[DFT-HSE06] zinc-blende gallium monophosphide, (Zn(Ga)–Va(P)) defect complex, charge +1, spin 1/2, about C3v symmetry, nucleus: P with 4 Ga at 2.32 to 2.39 Å, 2.32 Å from the atom with the most spin, mean of 3 alike (remark: this charge is never the stable one; the isotropic part lacks core polarization): ³¹P isotropic hyperfine interaction a_iso = 9.02 MHz, b(³¹P) (A∥ = a + 2b) = 7.46 MHz